{"compound": "Bi/Ta co-substituted rutile TiO₂ (1 Bi and 1 Ta per 8 f.u., each replacing one Ti)", "system": "lowest-energy config. found, stress = 0, SG Cm", "method": "r2SCAN+rVV10", "remark": "not checked against measurements", "effective coordination number of Ti": 5.3, "largest displacement of Ti from its ideal site [Å]": 0.30, "mean bond length of Ta [Å]": 1.981, "shortest bond of Ta [Å]": 1.883, "effective coordination number of Ta": 5.8, "largest displacement of Ta from its ideal site [Å]": 0.13}